[r²SCAN+U+rVV10] TlNiO3 (R3): maximum on-site magnetic moment = 1.51 Bohr magnetons, magnetic polarization J = 0.22 T, E(lowest non-FM order) − E(FM) = 21.4 meV per magnetic atom
[r2SCAN] MnPuH8 (P-4n2): calculated direct band gap = 0.79 eV
[r2SCAN] Rh3MnNdB (P6/mmm): ΔHf = -0.68 eV per atom
[spin-polarised G₀W₀@HSE06] Zn2FeO3 (Cmc21), start: HSE06: onset of empty d states above EC in HSE06-based G0W0 = 3.25 eV
[r2SCAN] alpha-calcium pentafluoroaluminate (C2/c): high-frequency dielectric constant ε∞ (r2SCAN) = 1.96
[r²SCAN+rVV10] AlCuLi2P2 (I-42d): calculated electronic band gap = 1.10 eV
[r²SCAN+rVV10] antiperovskite BiCa3N: calculated direct band gap = 0.69 eV
[r²SCAN+rVV10] CrTiF6 (R-3): magnetization M = 0.00 μB per atom
[PBE] V4Mg2H13 (P2/m): ρ = 3.63 g/cc, formation energy ΔEcp relative to the most competing phases = 46 meV atom⁻¹, E_coh = 2.99 eV per atom, DOS at the Fermi level = 0.18 per eV per atom
[r2SCAN] GaGd2Ge2 (P4/mbm): ΔHf = -0.76 eV per atom
[r2SCAN] Nb9Se (Cmcm): magnetization M = 0.00 μB per atom
[r2SCAN] Hg4PtNi (P4/mmm): magnetization M = 0.00 μB per atom
[r2SCAN] RuRb2Br6 (I4/mmm): ΔHf = -1.17 eV per atom
[the free ion's multiplets] BeEuSbO5 (C2/c): theoretical free-ion effective moment per f ion at 300 K = 3.1 Bohr magnetons
[r²SCAN+U+rVV10] WTl2Cl6 (P4/mnc): ρ = 5.67 g/cc, formation energy ΔEcp relative to the most competing phases = -67 meV atom⁻¹
[r2SCAN] HfCaNa2F8 (I-4): ΔHf = -3.79 eV per atom
[PBE] beryllium carbonate (P-6): mean atomic volume = 20.4 Å3/atom
[r2SCAN] AuCsO2 (Immm): mean atomic volume = 24.7 Å3/atom
[HSE06] ZnYAsTe (P3m1): calculated electronic band gap = 0.93 eV
[r2SCAN] Ga2NiSe4 (P1): mean atomic volume = 23.8 Å3/atom
[PBE+U] yttrium nickelate (Pm-3m): magnetization M = 0.20 μB per atom
[r2SCAN] La2PtAs2 (P63/mmc): calculated electronic band gap = 0.00 eV
[r²SCAN+rVV10] GaZn2CuTe4 (Pmn21): calculated electronic band gap = 1.23 eV
[r2SCAN] Be2EuN2 (I4/mcm): magnetization M = 1.40 μB per atom